According to optB88-vdW//rev-vdW-DF2, atomic H adsorbed on Ru(10-15) precovered with 13.3 O per nm² (1.35 nm² cell) (remark: the same calculation in rev-vdW-DF2 missed its lab check on clean surfaces; the layer rearranges into a higher form than its reference, and a lower one may exist; the search may have missed a lower arrangement of the layer) has a formation energy (against H2(g)) of 0.31 eV and a change in adsorption energy from the clean surface (positive if weaker) of 0.92 eV.
At the rev-vdW-DF2 level, atomic H adsorbed on Mo(110) precovered with 5.3 Cl per nm² (1.12 nm² cell) (remark: this method missed its lab check on clean surfaces) shows a formation energy (against H2(g)) of -0.58 eV and a change in adsorption energy from the clean surface (positive if weaker) of 0.13 eV.
According to HISS, the O2 interstitial in amorphous InGaZnO4 with a low mass density of 5.53 g cm⁻³ (site next to a void, relaxing at q = 0 to triplet O2 with no O–metal bonds, Fermi level at the CBM, referenced to gas-phase O2) (remark: a learned potential made the glass; not checked against measurements, and a related check on crystals missed; without dispersion; one site in one model) has a formation energy (charge -1) of -1.13 eV.